First-principles data

Compound  System  Method  Remark  Result
w-aluminum nitride  Y_Al, most stable configuration of each charge state  HSE06  not checked against measurements  P_min (q = 0), lowest principal value of the elastic dipole tensor P_ij (P > 0 for expansion) 13.2 eV; second-largest principal component of the elastic dipole tensor for charge state 0 (positive if the defect expands the lattice) 18.5 eV; largest eigenvalue of the defect force-dipole tensor at charge 0 (positive when the defect expands the lattice) 18.5 eV
bare (110) face of tungsten  reaction MoOCl4 → MoOCl3* + Cl* at a full inhibitor layer of trimethoxy(propyl)silane (bound by Si(nPr)(OMe)3 → SiC5H13O2* + CH2O* + ½ H2; 2.0 per nm²), less one molecule per cell,, supercell area of 1.48 nm²  r2SCAN+rVV10  not checked against measurements; an unconfirmed saddle; other bonds change too; the reference layer relaxed to a lower form  saddle-point energy relative to the isolated reactants -6.51 eV; E_TS − E_IS, with the adsorbed state as initial state (IS) 0.04 eV
amorphous phase of TiO2  one H2 molecule, at the top of the barrier for crossing a ring of 5 Ti and 5 O at one periodic cell's bottleneck, centred 1.11 Å from the nearest atom of the undisturbed structure, closest gas–glass contact H–O 1.98 Å  r2SCAN+rVV10  a learned potential made the glass; for the intact gas, which may also react with the glass  net molecular charge (Bader) 0.00 e; intramolecular bond distance 0.749 Å; Δr_max of the host atoms 1.16 Å; E_strain (glass) 0.89 eV
isolated slab with 5 metal-atom layers built from bulk P21/c HfO2 in the (111) orientation  after adsorption of 1 H2O per 49 Å² on each of the two surfaces  r2SCAN+rVV10  not checked against measurements; sensitive to the arrangement of H; the k-mesh can miss a band edge  average bulk-based EA of the two surfaces 2.57 eV
Cu substituting for Al at the Σ5 (310)[001] symmetric tilt grain boundary in θ-CuAl2  one antisite atom per 0.91 nm²  RPBE  not checked against measurements  embrittling potency per antisite atom in the Rice-Wang model, in the sign convention negative = embrittler and positive = cohesion enhancer, for the most stable site on either fracture surface 0.07 eV
a-GaZnO (Ga:Zn = 1:2)  Ga atom (neighbours O at 1.81, 1.84, 1.86 and 1.88 Å; nearest metal Zn at 2.79 Å; 2.88 Å from the defect) at an O vacancy (charge +2; the missing O was bonded to 2 Ga and 2 Zn; nearest metals Zn at 1.6 Å, Zn at 2.1 Å, Ga at 2.4 Å, Ga at 2.9 Å and Zn at 3.1 Å)  HSE06 on r2SCAN geometries  such values missed their lab check; a learned potential made the glass; includes a lasting rearrangement of the glass  ⁷¹Ga quadrupolar coupling constant C_Q 15.5 MHz; asymmetry parameter of the nuclear quadrupole interaction 0.69
amorphous Ga-Zn oxide (Ga:Zn = 1:1)  O atom (bonded to 4 Zn; 3.01 Å from the defect) at an O vacancy (charge 0; the missing O was bonded to 2 Ga and 1 Zn; nearest metals Zn at 1.6 Å, Ga at 1.6 Å, Ga at 2.7 Å, Zn at 3.7 Å and Ga at 3.7 Å)  HSE06 on r2SCAN geometries  such values missed their lab check; a learned potential made the glass  C_Q(¹⁷O) 1.59 MHz
amorphous In-Ga-Zn oxide (In:Ga:Zn = 4:2:3)  In atom (bonded to 6 O at 2.12 to 2.22 Å), defect-free, quenched sample 6  r²SCAN  such values missed their lab check, which had only other elements; a learned potential made the glass  C_Q(¹¹⁵In) 110 MHz; asymmetry parameter of the nuclear quadrupole interaction 0.53
monoanion [SnCl3(OH)2(H2O)]⁻ in water solution  S = 0 state in an octahedral environment  B3LYP-D4/C-PCM with no outer waters  -  minimum tin-to-chlorine bond distance 2.451 Å; longest Sn–Cl bond length 2.479 Å; Sn–O(hydroxide) bond distance 2.034 Å; Sn–OH₂ distance 2.351 Å
SiH2CH3 adsorbed on Mo(110)  -  r2SCAN+rVV10//rev-vdW-DF2  the same calculation in rev-vdW-DF2 missed its lab check  ΔE_form with CH4, SiH4 and H2 gases as the energy reference -2.22 eV
orthorhombic antipolar Hf0.5Zr0.5O2 (space group No. 61, Pbca) containing cerium on 18.8% of its cation sites  zero pressure, one Hf13Zr13Ce6O64 SQS  r2SCAN+rVV10  -  O effective coordination number 3.4; average length of bonds to O 2.164 Å
α-aluminum oxide  Y_Al, total spin moment of 1 μB in the +1 charge state and 0 μB in the 0 charge state  HSE06  such values missed their lab check  effective phonon energy ħΩ in charge state +1, along the +1/0 configuration coordinate 45 meV; relaxation energy in charge state 0, from the equilibrium geometry of charge state +1 1.65 eV; Huang–Rhys factor in charge state 0, starting from the geometry of charge state +1 27; effective phonon energy ħΩ in charge state 0, along the +1/0 configuration coordinate 55 meV; 0 K emission peak width (FWHM) for capture of a CBM electron by the +1 charge state 0.78 eV